AuGaS2 (P3m1); r²SCAN; computed energy gap 0.00 eV